Simulation summary

formula & symmetry & system & theory & result & observed \\
\hline
MnNi$_{2}$Ag$_{3}$ & Fd$\bar{3}$m, no. 227 & - & r2SCAN meta-GGA & volume per atom 14.5 Å³ per atom & - \\
columbite-type SnO$_{2}$ & - & - & r2SCAN+rVV10 & density 7.08 g/cm3; decomposition energy ΔE$_{d}$ (compound minus competing phases) 13 meV atom⁻¹; cohesive energy of the solid 4.99 eV/atom & SnO2 (P42/mnm): cohesive energy 1381.1 kJ/mol (atomisation enthalpy at 298 K); SnO2 (cassiterite, P42/mnm): density 6.9 g/cm³ (average for mineral) \\
CsNb$_{12}$C$_{8}$Se$_{8}$ & P$\bar{3}$m1, no. 164 & (0001) facet & r2SCAN meta-GGA & vacuum work function 1.95 eV & - \\
KBaAlMoO$_{6}$ & F$\bar{4}$3m, no. 216 & (110) facet & r2SCAN meta-GGA & ionization energy 6.04 eV & - \\
Ni$_{2}$Pd$_{4}$Cu$_{3}$In$_{3}$ & P4/mmm, no. 123 & - & r2SCAN meta-GGA & density 10.23 g/cm3; decomposition energy ΔE$_{d}$ (compound minus competing phases) 96 meV atom⁻¹; cohesive energy of the solid 3.96 eV/atom; total density of states (TDOS) at E$_{F}$ 0.42 per eV per atom & - \\
Ag$_{2}$In$_{2}$TeS$_{3}$ & C2, no. 5 & - & HSE06+D3 & magnetic moment 0.00 μ_B/atom & - \\
Pt8Te7 & R3m & (0001) surface, slab: large & BEEF-vdW, on RPBE's structures & OH adsorption energy (BEEF-vdW) 0.91 eV; OOH adsorption energy (BEEF-vdW) 3.95 eV; BEEF-vdW adsorption energy difference (OH minus OOH) -3.05 eV & - \\
Cs$_{2}$ZrSnTe$_{4}$ & P2/c, no. 13 & - & r2SCAN+rVV10 & E$_{form}$ -1.01 eV/atom & - \\